DFT results

SrMg4 [I4/m, No. 87], (110)-oriented surface, 5.1 Å thick / r²SCAN / mean density of states in a window of roughly ±0.2 eV centred on E_F: 0.570 states/eV per atom
ordered Sn0.25Si0.25Ge0.5 [P-3m1, No. 164] / HSE / mean density of states in a window of roughly ±0.2 eV centred on E_F: 0.016 states/eV per atom
ScPtAgZn, (110) film, about 9 Å thick / HSE (remark: doubtful) / mean density of states in a window of roughly ±0.2 eV centred on E_F: 0.347 states/eV per atom
Pt3Au [P4/mmm], (110) surface, 7.9 Å film / vdW-DF3-opt1 / mean density of states in a window of roughly ±0.2 eV centred on E_F: 1.398 states/eV per atom
Sr2CaAu2 [P4/mbm, No. 127] / r²SCAN / mean density of states in a window of roughly ±0.2 eV centred on E_F: 0.601 states/eV per atom
Ti2MoAu [Fm-3m, No. 225], (110)-oriented surface, 11.1 Å thick / r2SCAN+SOC / mean density of states in a window of roughly ±0.2 eV centred on E_F: 0.781 states/eV per atom
Pd5Sn2 [Ibam], (110) surface, 11.5 Å film / GGA-PBEsol / mean density of states in a window of roughly ±0.2 eV centred on E_F: 0.460 states/eV per atom
TiPtGa [P6_3/mmc, No. 194] / GGA-PBEsol / mean density of states in a window of roughly ±0.2 eV centred on E_F: 0.597 states/eV per atom
Ca3Mg2Ag [P4/mmm], (110) surface, 5.2 Å film / DFT-LDA / mean density of states in a window of roughly ±0.2 eV centred on E_F: 0.690 states/eV per atom
MnRhCoGa [F-43m, No. 216], (110)-oriented surface, 8.2 Å thick / GGA-PBEsol / mean density of states in a window of roughly ±0.2 eV centred on E_F: 0.892 states/eV per atom / electron spin polarization in an energy window around E_F: 30.39 % / largest local spin magnetic moment μ_spin: 3.487 μ_B
V3Mo, (100) surface slab, ~9 Å slab cut parallel to the {100} planes of the cubic parent structure / HSE / mean density of states in a window of roughly ±0.2 eV centred on E_F: 0.944 states/eV per atom
SrCa2Zn2 [Cmmm, No. 65], (100)-oriented surface, 6.6 Å thick / GGA-PBEsol (remark: doubtful) / mean density of states in a window of roughly ±0.2 eV centred on E_F: 0.904 states/eV per atom
NbPtCu, (11-20) surface slab, approx. thickness 9 Å, Li instead of the outermost Cu / r²SCAN / mean density of states in a window of roughly ±0.2 eV centred on E_F: 0.899 states/eV per atom
ScCoGe [P-62m], (10-10) surface, 11.0 Å film / HSE / mean density of states in a window of roughly ±0.2 eV centred on E_F: 0.450 states/eV per atom
ScRhPtZn [F-43m, No. 216], (110)-oriented surface, 6.6 Å thick / GGA-PBEsol / mean density of states in a window of roughly ±0.2 eV centred on E_F: 0.370 states/eV per atom
Ti2GaN [R3m, No. 160], (11-20)-oriented surface, 5.9 Å thick / GGA-PBEsol / mean density of states in a window of roughly ±0.2 eV centred on E_F: 0.714 states/eV per atom
B2 GdAl [Pm-3m], (110) surface, 7.6 Å film / r2SCAN+SOC / mean density of states in a window of roughly ±0.2 eV centred on E_F: 0.541 states/eV per atom / largest local spin magnetic moment μ_spin: 7.022 μ_B / maximum magnitude of the site-projected orbital moment: 0.029 μ_B
LaYBiTe [R3m, No. 160], (11-20)-oriented surface, 9.0 Å thick / DFT-LDA / mean density of states in a window of roughly ±0.2 eV centred on E_F: 0.579 states/eV per atom
ZrTa2Ir2Ga2 [R-3m], (10-11) surface, 3.7 Å film / GGA-PBEsol / mean density of states in a window of roughly ±0.2 eV centred on E_F: 1.106 states/eV per atom
Ti3Ir2Pt [P4/mmm, No. 123], (101)-oriented surface, 11.1 Å thick / GGA-PBEsol / mean density of states in a window of roughly ±0.2 eV centred on E_F: 0.980 states/eV per atom
Ti2NbCN2 [I4/mmm, No. 139] / r²SCAN / mean density of states in a window of roughly ±0.2 eV centred on E_F: 0.343 states/eV per atom
LuPdAl [P-62m, No. 189] / r2SCAN+rVV10 (remark: doubtful) / mean density of states in a window of roughly ±0.2 eV centred on E_F: 0.571 states/eV per atom
ScPt2In, (110) surface slab, approx. thickness 9 Å, Mg instead of the outermost In / HSE (remark: doubtful) / mean density of states in a window of roughly ±0.2 eV centred on E_F: 0.434 states/eV per atom
Ta6NbCo6 [R-3m, No. 166], (10-11)-oriented surface, 4.2 Å thick / HSEsol / mean density of states in a window of roughly ±0.2 eV centred on E_F: 0.522 states/eV per atom / electron spin polarization in an energy window around E_F: -14.64 % / largest local spin magnetic moment μ_spin: 1.661 μ_B